First-principles data

| Compound | System | Theory | Remark | log10 of the site-normalized net reaction rate in s⁻¹ at 150 °C, with competing channels neglected | log10 of the site-normalized net reaction rate in s⁻¹ at 250 °C, with competing channels neglected | log10 of the site-normalized net reaction rate in s⁻¹ at 350 °C, with competing channels neglected |
|---|---|---|---|---|---|---|
| amorphous Si₃N₄ with 4.3 NH₂ and 4.3 NH per 100 Å² of surface | reaction RuO4 → RuO4* (in which the surface's Si-N bond parts) at a full inhibitor layer of hexafluoroacetylacetone (enol) (bound by Hhfac + NH2* → C5HO2F6* + NH3; 1.7 per nm²), 1.16 nm² cell, gas at 10 Pa | transition-state theory on r2SCAN+rVV10 | not checked against measurements; a structure isn't fully relaxed; from a constrained structure, not a true saddle; its edge-sharing tetrahedra may be unusually reactive; one patch of a glass that a learned potential made; the final products' energy is unknown; the slab has a lower form; with estimated vibrations | -29.0 | -23.3 | -19.4 |
| bare W(110) slab | reaction [C4H10O3P]H* + Mo(NtBu)2(NMe2)2 → [C4H10O3P]Mo(NtBu)2(NMe2)* + HNMe2 (Mo(NtBu)2(NMe2)2 = bis(tert-butylimido)bis(dimethylamido)molybdenum) at a full inhibitor layer of butylphosphonic acid (bound by BuPO3H2 → PC4H10O3* + ½ H2; 5.4 per nm²), 1.48 nm² cell, gas at 10 Pa | transition-state theory on rev-vdW-DF2//r2SCAN+rVV10 | not checked against measurements; from a constrained structure, not a true saddle; the final products' energy is unknown; with estimated vibrations | -67.3 | -55.7 | -47.8 |